organosilicate glass (SiCOH) with CH3/Si = 2/3 (Si27C18O45H54 model), one CO2 molecule, at the TS, bottleneck of one cell, d(center–nearest atom) = 2.02 Å in the unperturbed host, guest–host d_min = 2.14 Å for O···H / r²SCAN+rVV10 (remark: the glass is a bond-switching model) / 7th highest harmonic normal-mode frequency of the gas species with the glass network fixed 130 cm^-1 / 8th highest harmonic normal-mode frequency of the gas species with the glass network fixed 100 cm^-1
densified amorphous SiO2 network, one CO2 molecule, energetically preferred site in one glass model, centered 2.01 Å from the nearest atom of the unperturbed network, closest approach C–O at 2.47 Å, guest at rest / r²SCAN+rVV10 (remark: the glass is a bond-switching model) / harmonic wavenumber ν̃ of the highest-frequency guest mode in a rigid glass matrix 2410 cm^-1 / 2nd largest harmonic wavenumber of the guest species with the host immobilized 1350 cm^-1 / 3rd highest harmonic frequency of the guest (host atoms fixed) 630 cm^-1 / 4th highest harmonic normal-mode frequency of the gas species with the glass network fixed 610 cm^-1 / 5th highest harmonic normal-mode frequency of the gas species with the glass network fixed 250 cm^-1 / 6th highest harmonic normal-mode frequency of the gas species with the glass network fixed 240 cm^-1
organosilica glass (SiCOH) with Si:CH3 = 3:1 (model composition Si30C10O55H30), one H2 molecule, energetically preferred site in one glass model, centered 3.01 Å from the nearest atom of the unperturbed network, closest approach H–O at 2.67 Å, guest at rest / r²SCAN+rVV10 (remark: the glass is a bond-switching model) / harmonic wavenumber ν̃ of the highest-frequency guest mode in a rigid glass matrix 4370 cm^-1 / 2nd largest harmonic wavenumber of the guest species with the host immobilized 250 cm^-1 / 3rd highest harmonic frequency of the guest (host atoms fixed) 180 cm^-1 / 4th highest harmonic normal-mode frequency of the gas species with the glass network fixed 180 cm^-1 / 5th highest harmonic normal-mode frequency of the gas species with the glass network fixed 140 cm^-1
amorphous Si4O5N2, one CH4 molecule, at one cell's bottleneck, in a ring of 8 Si, 3 N and 5 O atoms, centred 1.9 Å from the nearest atom of the undisturbed glass, closest contact H to O 2.10 Å, at the transition state / r²SCAN+rVV10 (remark: a learned potential made the glass) / 13th highest harmonic normal-mode frequency of the gas species with the glass network fixed 280 cm^-1 / 14th highest harmonic normal-mode frequency of the gas species with the glass network fixed 250 cm^-1